Formula; Symmetry; System; Functional; Remark; Result
hexagonal BaSi₂; P6/mmm, hexagonal; Ge on the Si site, sublattice concentration 1/24; PBEsol; -; mean dopant-site bond length (CN = 3) 2.456 angstrom
trigonal Ga₃Al₃N₃As₂P; P31m, trigonal; Si on the Ga site (3-fold site), sublattice concentration 1/9; r2SCAN; -; "mean dopant-site bond length (CN = 3) 1.779 angstrom; ΔV_atom/V_atom 5.855 %"
graphite (C); P63/mmc; O substituting for C (site 1 of 2), under +3% of biaxial strain in the (0001) plane, 1 in 48; rVV10; doubtful: the cell's symmetry or starting geometry may have kept it from a lower structure; "mean dopant-site bond length (CN = 3) 1.560 angstrom; ΔV_atom/V_atom -0.199 %"
KBe2BO3F2; R32; Zn substituting for B, 1 in 4; PBEsol; -; "mean dopant-site bond length (CN = 3) 1.830 angstrom; ΔV_atom/V_atom 2.536 %"